First-principles data

With r2SCAN, we obtain for orthorhombic B13 C2 Li1 (No. 74) an electron density of states mass of 1.9 m_e, an effective density of conduction states at 300 K of 6.6e+19 per cm³, a distance to the next conduction band of 0.10 eV, a hole mass of 1.1 m_e, a hole density of states mass of 1.6 m_e and an effective density of valence states at 300 K of 4.9e+19 per cm³. Calculations on tetragonal Ti-Ta-Mn-Ru compound TiTaMnRu (No. 99) with r2SCAN yield an absorption of a small sphere in water (400 to 700 nm) of 6.8 μm²/μm³ and an absorption of a small sphere in water (700 to 1350 nm) of 2.6 μm²/μm³. With r2SCAN+rVV10, we obtain for triclinic C14H18Cl2N2Pd (No. 2) a field gradient Vzz (N) of -3.86 ×10²¹ V/m², a field gradient's asymmetry (N) of 0.14, a quadrupole coupling size (N) of 1.91 MHz, a highest NQR line (N) of 1.49 MHz, a field gradient Vzz (Cl) of 18.4 ×10²¹ V/m² and a field gradient's asymmetry (Cl) of 0.16. Calculations on the 193Ir Mössbauer spectrum of monoclinic Ca-Ir-Cu compound Ca8Ir2Cu (No. 8) with r2SCAN yield an isomer shift against Ir metal (Ir) of 2.27 mm/s. With r2SCAN+rVV10, we obtain for inverse perovskite Nd3PbN an interband ε2 (3 eV) of 12 and an interband ε2 (5 eV) of 8.7. Calculations on orthorhombic Rh-In compound Rh2In3 (No. 71) with r2SCAN yield an interband ε2 (3 eV) of 9.9 and an interband ε2 (5 eV) of 12. Calculations on trigonal BaNpTiO6 (barium neptunium titanium oxide) (No. 163) with r2SCAN yield a magnetisation of 0.080 T. Calculations on Cs3Ba2NpS6 (C2/m) with r2SCAN+rVV10 yield a largest spin moment within a sphere of 2.40 μB.